Calculated properties

Task: estimate the HSE06 result for the monoclinic Ca2BiF (100) surface (#14) (8.8 Å film).
Answer: ionization potential (IP) 3.3 eV

Q: What does r2SCAN give for a (11-20)-cut slab of KZnP (about 10 Å thick (on the ordered crystal's own axes), with Na for the outermost K)?
A: The ionization potential (IP) is 3.8 eV.

Task: estimate the r2SCAN+rVV10 result for a 2D slab of monoclinic As2Se3 (arsenic(III) selenide) (#12) (1 layer).
Answer: ionization potential (IP) 5.2 eV

Q: What does r2SCAN give for the monoclinic KCaBrI2 (010) surface (#11) (4.6 Å film)?
A: The ionization potential (IP) is 6.8 eV.

Q: What does PBEsol give for the (110) surface of BaCa3Se4 (P4/mmm) (15.3 Å film)?
A: The ionization potential (IP) is 4.3 eV.

Task: estimate the PBEsol result for the (11-20) surface of ZrTa2SiC4 (P3m1) (6.7 Å film).
Answer: ionization potential (IP) 3.9 eV

Task: estimate the HISS+SOC result for the orthorhombic Ca2PtO4 (100) surface (#55) (5.7 Å film).
Answer: ionization potential (IP) 5.5 eV

Q: What does SCAN give for the trigonal LiRhS2 (10-10) surface (#164) (9.3 Å film)?
A: The ionization potential (IP) is 5.4 eV.

Q: What does PBEsol give for the orthorhombic In2Ga3As2Sb3 (100) surface (#44) (8.6 Å film)?
A: The ionization potential (IP) is 4.5 eV.

Task: estimate the r2SCAN+D3(BJ)-ATM result for a sheet of Sc2O2ClBr (Pmm2) (1 layer) (remark: doubtful).
Answer: ionization potential (IP) 7.7 eV

Q: What does r2SCAN give for the tetragonal HgP2 (001) surface (#96) (19.6 Å film)?
A: The ionization potential (IP) is 4.9 eV.

Q: What does HSEsol give for the (11-20) surface of Sr2CuO2Br (R-3m) (4.0 Å film)?
A: The ionization potential (IP) is 4.4 eV.